Formula	Symmetry	Case	Functional	Remark	Result
triclinic Rb$_{2}$U$_{3}$O$_{8}$(TeO$_{3}$)$_{2}$	No. 2	hole-type charge carriers	HSE06 + SOC	-	Seebeck coefficient at 600 K (doping 1e+18 per cm³) 698 μV/K; Seebeck coefficient at 600 K (doping 1e+19 per cm³) 500 μV/K; Seebeck coefficient at 600 K (doping 1e+20 per cm³) 302 μV/K; Seebeck coefficient at 600 K (doping 1e+21 per cm³) 104 μV/K
monoclinic BaIn$_{2}$As$_{2}$	No. 10	-	r2SCAN + SOC	The undoped crystal's own electrons and holes change the coefficient by 10 μV/K or more up to 10¹⁸ per cm³ at 600 K and up to 10¹⁹ at 900 K, and the second set's often at heavier doping and lower temperature too. Those values hang on the gap, and on giving electrons and holes the same relaxation time. r2SCAN usually makes a gap too narrow. HSE06 gives these bands a gap of 0.67 eV	undoped conductivity over relaxation time (300 K) 7e-05 ×10¹⁸ per Ω m s; undoped conductivity over relaxation time (600 K) 0.023 ×10¹⁸ per Ω m s; undoped conductivity over relaxation time (900 K) 0.19 ×10¹⁸ per Ω m s